First-principles data

formula; space group; method; result
BaSrTi2O6; R3m; the study of doping limits (r²SCAN, against HSE06's band edges); "E_pin(p-type) − E_VBM 1.04 eV; n-type Fermi-level limit below E_C -0.79 eV"
CuSi2P3; Cc; the study of doping limits (r²SCAN, against HSE06's band edges); "E_pin(p-type) − E_VBM -0.46 eV; n-type Fermi-level limit below E_C -0.36 eV"
α-GeTe; R3m, no. 160; the study of doping limits (r²SCAN+rVV10, against HSE06's band edges); "E_pin(p-type) − E_VBM -0.44 eV; n-type Fermi-level limit below E_C 0.66 eV"
trigonal Ac2 K1 Sb1 Te2; P-3m1, no. 164; the study of doping limits (r²SCAN+rVV10, against HSE06's band edges); "E_pin(p-type) − E_VBM 0.59 eV; n-type Fermi-level limit below E_C -0.59 eV"
orthorhombic Cs1 Rb1 S4 Sm1 Y1; Pmma, no. 51; the study of doping limits (r²SCAN, against HSE06's band edges); "E_pin(p-type) − E_VBM 0.09 eV; n-type Fermi-level limit below E_C -0.69 eV"
In3GaP4; P-4m2; the study of doping limits (r²SCAN+rVV10, against HSE06's band edges); "E_pin(p-type) − E_VBM -0.49 eV; n-type Fermi-level limit below E_C -0.53 eV"
tetragonal Cd1 N8 Sn4 Zn3; P-4, no. 81; the study of doping limits (r²SCAN, against HSE06's band edges); "E_pin(p-type) − E_VBM 1.49 eV; n-type Fermi-level limit below E_C -1.49 eV"
triclinic B8 Hf3 O20 Ti1; P1, no. 1; the study of doping limits (r²SCAN, against HSE06's band edges); E_pin(p-type) − E_VBM 1.56 eV
BAs; P63mc; the study of doping limits (r²SCAN+rVV10, against HSE06's band edges); "E_pin(p-type) − E_VBM -1.09 eV; n-type Fermi-level limit below E_C -0.02 eV"
6H-AlN; -; the study of doping limits (r²SCAN, against HSE06's band edges); "E_pin(p-type) − E_VBM 0.44 eV; n-type Fermi-level limit below E_C -0.94 eV"
rhombohedral Bi2 Ge1 I2; R-3m, no. 166; the study of doping limits (r²SCAN+rVV10, against HSE06's band edges); "E_pin(p-type) − E_VBM -0.31 eV; n-type Fermi-level limit below E_C 1.30 eV"
rhombohedral Ga1 Si1 Te1; R-3m, no. 166; the study of doping limits (r²SCAN+rVV10, against HSE06's band edges); "E_pin(p-type) − E_VBM -0.87 eV; n-type Fermi-level limit below E_C 0.25 eV"
cubic O3 Ra1 Zr1; Pm-3m, no. 221; the study of doping limits (r²SCAN, against HSE06's band edges); E_pin(p-type) − E_VBM 0.92 eV
cubic perovskite SrGeO3; -; the study of doping limits (r²SCAN, against HSE06's band edges); "E_pin(p-type) − E_VBM 0.94 eV; n-type Fermi-level limit below E_C -1.69 eV"
Ca3P2; C2/m; the study of doping limits (r²SCAN, against HSE06's band edges); "E_pin(p-type) − E_VBM 0.76 eV; n-type Fermi-level limit below E_C -0.30 eV"
CaAl2Si2-type BaMg2As2; P-3m1, no. 164; the study of doping limits (r²SCAN, against HSE06's band edges); "E_pin(p-type) − E_VBM -0.07 eV; n-type Fermi-level limit below E_C -0.68 eV"
hexagonal Cu1 Ho3 Se7 Si1; P6_3, no. 173; the study of doping limits (r²SCAN, against HSE06's band edges); "E_pin(p-type) − E_VBM 0.34 eV; n-type Fermi-level limit below E_C 0.95 eV; min(n-type doping limit below CBM, p-type doping limit above VBM) 0.34 eV"
MgGa2Te4; I-4; the study of doping limits (r²SCAN+rVV10, against HSE06's band edges); "E_pin(p-type) − E_VBM 0.70 eV; n-type Fermi-level limit below E_C 0.67 eV; min(n-type doping limit below CBM, p-type doping limit above VBM) 0.67 eV"
MgZnSiO4; I212121; the study of doping limits (r²SCAN, against HSE06's band edges); "E_pin(p-type) − E_VBM 1.13 eV; n-type Fermi-level limit below E_C 0.17 eV"
orthorhombic Mg1 N2 Sn1; Pna2_1, no. 33; the study of doping limits (r²SCAN, against HSE06's band edges); "E_pin(p-type) − E_VBM 1.16 eV; n-type Fermi-level limit below E_C -0.55 eV; min(n-type doping limit below CBM, p-type doping limit above VBM) -0.55 eV"
orthorhombic O4 Rh1 Ta1; Pbcn, no. 60; the study of doping limits (r²SCAN, against HSE06's band edges); "E_pin(p-type) − E_VBM 0.70 eV; n-type Fermi-level limit below E_C 1.18 eV; min(n-type doping limit below CBM, p-type doping limit above VBM) 0.70 eV"
orthorhombic Ni1 O2 Sr1; Pnma, no. 62; the study of doping limits (r²SCAN, against HSE06's band edges); "E_pin(p-type) − E_VBM -0.60 eV; n-type Fermi-level limit below E_C 1.09 eV"
tetragonal As2 Be3; I-42d, no. 122; the study of doping limits (r²SCAN, against HSE06's band edges); "E_pin(p-type) − E_VBM -0.52 eV; n-type Fermi-level limit below E_C 0.86 eV"
Hg3In2As4Se12; P-42c; the study of doping limits (r²SCAN+rVV10, against HSE06's band edges); E_pin(p-type) − E_VBM 0.74 eV